Simulation summary

At the r2SCAN with hybrid band edges level, amorphous Si0.7Y0.3O1.59N0.18/GaN (remark: a learned potential made the glass) shows a hole injection barrier of 0.924 eV.
At the r2SCAN+rVV10 with HSE06 band edges level, a LaOF(100)/TaON(111) stack shows a valence band offset Ev(film) − Ev(substrate) of -1.34 eV and a conduction band offset Ec(film) − Ec(substrate) of 1.97 eV.
At the r2SCAN+rVV10 level, CuGaSe2(101) with a Ta(110) overlayer (remark: this method failed a lab check: work of separation) shows a work of separation of 2.52 J/m^2.
At the r2SCAN+rVV10 with HSE06 band edges level, I4/mmm Pa(110) on Pnma LaBO3(011) (remark: this method failed a lab check: a barrier's change between two metals on one substrate) shows an n-type Schottky barrier height of 1.58 eV and a p-type Schottky barrier height of 5.15 eV.
According to r2SCAN+rVV10, Pnma Cr3C2(001) on F-43m ZnS(110) (remark: this method failed a lab check: work of separation) has a work of separation of 2.19 J/m^2.
At the r2SCAN+rVV10 level, trigonal La2O3(0001) with an ε-GaSe(0001) overlayer shows a work of separation of 0.422 J/m^2, a smallest cross-interface atomic separation of 3.38 Å and an interface dipole of -0.151 eV.
At the r2SCAN+rVV10 level, Fd-3m LaRu2(100) on Fm-3m CaO(100) (remark: this method failed a lab check: work of separation) shows a work of separation of 1.14 J/m^2.
At the r2SCAN with HSE06 band edges level, Be3Ru deposited on amorphous HfO2 (remark: a learned potential made the glass; doubtful) shows a p-type Schottky barrier height of 4.27 eV.
According to r2SCAN, Nb3Ag deposited on amorphous HfSiO4 (remark: a learned potential made the glass) has a workfunction of the detached gate metal of 3.86 eV and an ideal work of separation with unrelaxed surfaces of 1.01 J/m^2.
At the r2SCAN+rVV10 with HSE06 band edges level, I-42d CuGaS2(101) on P31c Ge3N4(10-10) shows a valence band offset Ev(film) − Ev(substrate) of 0.0689 eV and a conduction band offset Ec(film) − Ec(substrate) of -1.57 eV.
According to r2SCAN+rVV10 with HSE06 band edges, P-6m2 WC(10-11) on P-3m1 CaCd2P2(0001) (remark: this method failed a lab check: a barrier's change between two metals on one substrate) has an n-type Schottky barrier height of 0.534 eV and a p-type Schottky barrier height of 1.08 eV.
At the r2SCAN+rVV10 level, Fm-3m Ag(111) on Fm-3m K2Pt(111) shows a smallest cross-interface atomic separation of 2.63 Å and an interface dipole of 3.11 eV.
According to r2SCAN, tetragonal HfTi4N4 (I4/m) has a bulk modulus B0 of 246 GPa.
At the r2SCAN+rVV10 level, I41/a CaMoO4(001) on Fd-3m C(110), fit 3 shows a smallest cross-interface atomic separation of 1.39 Å.
According to r2SCAN+rVV10, rhombohedral Al2O3(01-12) with a CdCN2(01-12) overlayer, lattice match 2 has a work of separation of 1.24 J/m^2, a smallest cross-interface atomic separation of 2.00 Å and an interface dipole of -1.18 eV.
At the HSE06 + spin-orbit coupling level, In0.0625Al0.1875Ga0.75N/In0.1875Ga0.8125N on In0.1875Ga0.8125N(0001) shows a conduction band offset Ec(second layer) − Ec(first layer) of -0.501 eV, a theoretical band gap of the first layer of 3.11 eV and a theoretical band gap of the second layer of 2.38 eV.
At the HSE06 with r2SCAN's spin-orbit shift level, MoTe2 on PtSeTe shows a theoretical band gap of the bottom layer of 1.13 eV and a theoretical band gap of the top layer of 1.37 eV.
At the r2SCAN+rVV10 with HSE06 band edges level, MgBr2/In2Se3-oct bilayer (remark: this method failed a lab check: barrier for holes) shows a valence band offset Ev(bottom layer) − Ev(top layer) of 1.15 eV.
According to r2SCAN, monoclinic SrYF5 (C2/c) has a mean atomic volume of 14 Å3/atom.
According to r2SCAN+rVV10, I-43d Bi4Ge3O12(110) on R-3c LaAlO3(11-20) has a work of separation of 1.32 J/m^2, a smallest cross-interface atomic separation of 1.84 Å and an interface dipole of -1.09 eV.
According to r2SCAN+rVV10 with HSE06 band edges, Pm-3m Rb3AuO(110) on F-43m GaN(110) has a valence band offset Ev(film) − Ev(substrate) of 0.525 eV and a conduction band offset Ec(film) − Ec(substrate) of -1.51 eV.
According to r2SCAN+rVV10, rhombohedral BaTiO3(11-20) with an AlGaAs2(100) [zincblende (110)] overlayer has a work of separation of 1.66 J/m^2, a smallest cross-interface atomic separation of 1.81 Å and an interface dipole of 1.88 eV.
According to r2SCAN+rVV10, Fm-3m Ni(100) on Pca21 HfO2(100) (remark: this method failed a lab check: work of separation) has a work of separation of 2.00 J/m^2.
According to r2SCAN+rVV10, P63/mmc Zr2InN(0001) on Pbcn FeAl3Si2(001) has a work of separation of 3.51 J/m^2, a smallest cross-interface atomic separation of 2.59 Å and a V_CPD of 0.326 eV.